First-principles data

r2SCAN gives ScMg2Pt (space group F-43m) an atomic volume of 18.2 A^3/atom.
r2SCAN predicts that the Pd-Pt compound Pd$_{5}$Pt$_{3}$ (space group R$\bar{3}$m, No. 166) has an atomic volume of 15.1 A^3/atom.
r2SCAN predicts that strontium zinc bismuth hydride (SrZnBiH) (space group P3m1, No. 156) has an atomic volume of 22.5 A^3/atom.
r2SCAN predicts that Ag3Sn4 (space group C2/m) has an atomic volume of 24.1 A^3/atom.